Computed values

1. InP/Al<sub>0.75</sub>In<sub>0.25</sub>As (substrate: InP(110)): HSE06 + spin-orbit coupling conduction band offset ΔE<sub>c</sub> (positive if lower in the first layer) 0.471 eV, valence band offset ΔE<sub>v</sub> (positive if lower in the second layer) -0.143 eV, calculated bandgap of the first layer 1.38 eV, calculated bandgap of the second layer 1.71 eV
2. In<sub>0.5625</sub>Ga<sub>0.4375</sub>As<sub>0.3125</sub>P<sub>0.6875</sub>/In<sub>0.5625</sub>Al<sub>0.1875</sub>Ga<sub>0.25</sub>As (substrate: InP(001)): HSE06 + spin-orbit coupling conduction band offset ΔE<sub>c</sub> (positive if lower in the first layer) -0.157 eV, valence band offset ΔE<sub>v</sub> (positive if lower in the second layer) -0.0877 eV, calculated bandgap of the first layer 1.13 eV, calculated bandgap of the second layer 0.882 eV
3. GaP/AlP on Al0.5625Ga0.4375P(001): HSE06 + spin-orbit coupling conduction band offset ΔE<sub>c</sub> (positive if lower in the first layer) -0.565 eV, valence band offset ΔE<sub>v</sub> (positive if lower in the second layer) 0.620 eV, calculated bandgap of the first layer 2.18 eV, calculated bandgap of the second layer 2.23 eV; vs lab value: the interface of AlP with GaP (zincblende): valence band offset 0.55 eV (GaP's edge is the higher)
4. In<sub>0.1875</sub>Al<sub>0.1875</sub>Ga<sub>0.625</sub>As/MgS (substrate: In<sub>0.1875</sub>Al<sub>0.1875</sub>Ga<sub>0.625</sub>As(110)): HSE06 + spin-orbit coupling (remark: this method failed a lab check: barrier for electrons) conduction band offset ΔE<sub>c</sub> (positive if lower in the first layer) 0.571 eV
5. Ge<sub>0.28125</sub>Si<sub>0.71875</sub>/Ge<sub>0.75</sub>Si<sub>0.25</sub> (substrate: Si(001)): HSE06 + spin-orbit coupling conduction band offset ΔE<sub>c</sub> (positive if lower in the first layer) 0.185 eV, valence band offset ΔE<sub>v</sub> (positive if lower in the second layer) -0.492 eV, calculated bandgap of the first layer 0.915 eV, calculated bandgap of the second layer 0.608 eV
6. Ga0.8125Al0.1875N/In0.1875Al0.3125Ga0.5N (substrate: Ga0.8125Al0.1875N(10−10)): HSE06 + spin-orbit coupling conduction band offset ΔE<sub>c</sub> (positive if lower in the first layer) -0.363 eV, calculated bandgap of the first layer 3.62 eV, calculated bandgap of the second layer 3.24 eV
7. SrHfO<sub>3</sub>/SrTiO<sub>3</sub> (substrate: KTaO<sub>3</sub>(001)): a dielectric-dependent hybrid + spin-orbit coupling (remark: this method failed a lab check: barrier for electrons) conduction band offset ΔE<sub>c</sub> (positive if lower in the first layer) -2.20 eV
8. MgSe/InP on InP(110): HSE06 + spin-orbit coupling (remark: this method failed a lab check: barrier for electrons) conduction band offset ΔE<sub>c</sub> (positive if lower in the first layer) -0.768 eV
9. AlSb/InSb0.375As0.625 (substrate: InSb0.375As0.625(001)): HSE06 + spin-orbit coupling (remark: a layer has next to no gap) conduction band offset ΔE<sub>c</sub> (positive if lower in the first layer) -1.26 eV, valence band offset ΔE<sub>v</sub> (positive if lower in the second layer) -0.116 eV, calculated bandgap of the first layer 1.39 eV, calculated bandgap of the second layer 0.00490 eV
10. In<sub>0.5</sub>Ga<sub>0.5</sub>As<sub>0.125</sub>Sb<sub>0.875</sub>/Al<sub>0.0625</sub>In<sub>0.9375</sub>Sb (substrate: In<sub>0.5625</sub>Al<sub>0.4375</sub>Sb(001)): HSE06 + spin-orbit coupling (remark: a layer has next to no gap) conduction band offset ΔE<sub>c</sub> (positive if lower in the first layer) 0.271 eV, valence band offset ΔE<sub>v</sub> (positive if lower in the second layer) -0.0357 eV, calculated bandgap of the first layer -0.00297 eV, calculated bandgap of the second layer 0.232 eV
11. In0.1875Al0.6875Ga0.125As/GaAs0.8125P0.1875 on GaAs(001): HSE06 + spin-orbit coupling conduction band offset ΔE<sub>c</sub> (positive if lower in the first layer) -0.125 eV, valence band offset ΔE<sub>v</sub> (positive if lower in the second layer) -0.259 eV, calculated bandgap of the first layer 1.84 eV, calculated bandgap of the second layer 1.46 eV
12. In0.125Ga0.875As/Al0.1875Ga0.8125As0.1875P0.8125 on GaAs(001): HSE06 + spin-orbit coupling conduction band offset ΔE<sub>c</sub> (positive if lower in the first layer) 0.226 eV, valence band offset ΔE<sub>v</sub> (positive if lower in the second layer) 0.393 eV, calculated bandgap of the first layer 1.09 eV, calculated bandgap of the second layer 1.71 eV
13. Ge<sub>0.0625</sub>Si<sub>0.9375</sub>/Ge<sub>0.28125</sub>Si<sub>0.71875</sub> (substrate: Si<sub>0.75</sub>Ge<sub>0.25</sub>(110)): HSE06 + spin-orbit coupling conduction band offset ΔE<sub>c</sub> (positive if lower in the first layer) 0.112 eV, valence band offset ΔE<sub>v</sub> (positive if lower in the second layer) -0.153 eV, calculated bandgap of the first layer 1.06 eV, calculated bandgap of the second layer 1.01 eV
14. InSb<sub>0.4375</sub>P<sub>0.5625</sub>/In<sub>0.125</sub>Al<sub>0.875</sub>As<sub>0.1875</sub>Sb<sub>0.8125</sub> (substrate: In<sub>0.125</sub>Al<sub>0.875</sub>Sb(001)): HSE06 + spin-orbit coupling conduction band offset ΔE<sub>c</sub> (positive if lower in the first layer) 0.853 eV, valence band offset ΔE<sub>v</sub> (positive if lower in the second layer) 0.0256 eV, calculated bandgap of the first layer 0.455 eV, calculated bandgap of the second layer 1.33 eV
15. In<sub>0.5625</sub>Al<sub>0.4375</sub>As<sub>0.4375</sub>P<sub>0.5625</sub>/In<sub>0.5</sub>Al<sub>0.3125</sub>Ga<sub>0.1875</sub>As (substrate: InP(110)): HSE06 + spin-orbit coupling conduction band offset ΔE<sub>c</sub> (positive if lower in the first layer) -0.264 eV, valence band offset ΔE<sub>v</sub> (positive if lower in the second layer) -0.221 eV, calculated bandgap of the first layer 1.59 eV, calculated bandgap of the second layer 1.11 eV
16. CdTe/CdTe0.75S0.25 (substrate: CdTe0.75S0.25(001)): HSE06 + spin-orbit coupling conduction band offset ΔE<sub>c</sub> (positive if lower in the first layer) -0.296 eV, valence band offset ΔE<sub>v</sub> (positive if lower in the second layer) 0.213 eV, calculated bandgap of the first layer 1.24 eV, calculated bandgap of the second layer 1.16 eV